{"compound": "AlF adsorbed on Al/Ir-terminated IrAl(110)", "method": "detailed balance with unit sticking on RPBE//rev-vdW-DF2", "remark": "the same calculation in rev-vdW-DF2 missed its lab check on binding energies", "base-10 logarithm of the desorption rate constant in s⁻¹ at 200 °C": -14.2, "base-10 logarithm of the desorption rate constant in s⁻¹ at 300 °C": -9.0, "base-10 logarithm of the desorption rate constant in s⁻¹ at 400 °C": -5.3}
{"compound": "gas-phase dissociative ionization e⁻ + ReO3(OMe) → ReO2(OMe) + O⁺ + 2 e⁻", "method": "ωB97M-V//ωB97X-D3(BJ)", "remark": "not checked against measurements", "thermodynamic threshold energy at 0 K [eV]": 19.41}
{"compound": "NiAl(110) at a terrace Cl density of 4.3 per nm²", "system": "etch step *AlCl + *Cl → AlCl2(g) (the Al is an adatom, and takes Cl from the terrace), 0.92 nm² surface cell", "method": "r2SCAN+rVV10", "remark": "not checked against measurements; a higher saddle may lie on the way; the open-shell product is less sure", "overall activation energy with desorption included, taken as the largest climb from any state to a later one [eV]": 3.38}
{"compound": "surface reaction CCHC(O)CHC_ads → CCHCO_ads + CHC_ads over Ru(0001)", "method": "optB88-vdW//rev-vdW-DF2", "remark": "the same calculation in rev-vdW-DF2 missed its lab check", "reaction barrier measured from the adsorbed reactant [eV]": 1.17}
{"compound": "amorphous Si3N4 (4.3 NH2 and 4.3 NH per nm²) relative to amorphous SiO2 (4.1 OH per nm²)", "system": "initial uptake of dichlorobis(cyclopentadienyl)hafnium with no inhibitor, precursor partial pressure 10 Pa", "method": "transition-state theory on ωB97M-V//r2SCAN+rVV10 (no better than guessing on published processes)", "remark": "r2SCAN+rVV10 missed its lab check on sticking probabilities; first steps on ideal surfaces, not a film's selectivity; one patch of a glass that a learned potential made; the limits are for a further step that takes 1 s or no time; the reference surface relaxed to a lower form; the slab has a lower form; this approach missed its lab check on selectivity; uptake on SiO2 may be too low", "lower-bound log₁₀ uptake-rate ratio, Si3N4/SiO2, at 150 °C": -6.9, "upper limit of the common logarithm of the ratio of the uptake rate on Si3N4 to that on SiO2 at 150 °C": -4.7}
{"compound": "GaF3(01-12) with an extra GaF3 formula unit", "system": "reaction Ga* + 3 F* + SiCl4(g) → GaF2Cl(g) + SiFCl3(g) at the added Ga atom (originally bonded to 6 F), 2.01 nm² surface cell", "method": "RPBE//r2SCAN+rVV10", "remark": "r2SCAN+rVV10 missed its lab check on which materials etch", "overall reaction energy, normalised to the number of atoms removed [eV]": 0.09}
{"compound": "formation of CCC* and C* from CCCC* on the Si-terminated (011) facet of RhSi in the MnP structure (axis convention b < a < c)", "method": "rev-vdW-DF2", "remark": "not checked against measurements", "surface reaction energy ΔE, each adsorbate in its own cell [eV]": 1.20}
{"compound": "4H-SiC", "system": "C–H defect pair (C_{i}–H_{i}), 4H polytype, charge 0, spin 1/2, about Cs symmetry, nucleus: Si with 4 C at 1.78 to 1.90 Å, 1.78 Å from the atom with the most spin", "method": "r2SCAN on HSE06 geometries", "Voronoi atomic spin population ρ [electrons]": 0.029}
{"compound": "B1-MgO/B1-BeO (001) superlattice", "system": "5 and 1 cation planes in turn, stress-free, space group Pmc21, pseudocubic axes a ≤ b, single domain at 0 K and fixed strain", "method": "DFT (LDA)", "remark": "not checked against measurements; functionals give different space groups; r2SCAN+rVV10 misses the rise in permittivity seen in real (Be,Mg)O films", "avg. static dielectric constant κ": 12.5, "static permittivity ε⊥ perpendicular to the layers": 18.1, "static dielectric constant along a": 9.61, "static relative permittivity along the b axis": 9.74, "static permittivity εc": 18.1}
{"compound": "4H-Ag", "space_group": "P63/mmc", "system": "averaged over orientations, single crystal with fully diffuse surfaces", "method": "RPBE + a Boltzmann size-effect model", "remark": "not checked against measurements", "square-wire resistivity at 295 K and 5 nm linewidth [uOhm cm]": 19.6, "square-wire resistivity at 295 K and 10 nm linewidth [uOhm cm]": 11.1, "square-wire resistivity at 295 K and 20 nm linewidth [uOhm cm]": 6.70, "square-wire resistivity at 295 K and 50 nm linewidth [uOhm cm]": 4.02}
{"compound": "clean Co(0001)", "system": "C atom (in C10H9Ru; bonded to 2 C and Ru, and to 3 Co of the surface) of reacted RuCp2 (split into C10H9Ru (on Co) and H (on Co)), surface concentration Γ = 1.19 nm⁻²", "method": "r2SCAN+rVV10", "remark": "other products may be lower", "d_min(C–C) [Å]": 1.46, "longest C–C bond [Å]": 1.47, "d(C–Ru) [Å]": 2.23, "smallest r(C–Co) to a substrate atom [Å]": 2.00, "max. C-Co bond length (adsorbate-substrate) [Å]": 2.33, "height relative to the topmost heavy atom of the surface before adsorption [Å]": 1.7}
{"compound": "cyclo-CH2CH2CH2CHCH2CH2CHCH adsorption structure on Cu(111)", "method": "rev-vdW-DF2", "remark": "this method missed its lab check", "formation energy with CH4(g) and H2(g) as reference states [eV]": 7.39}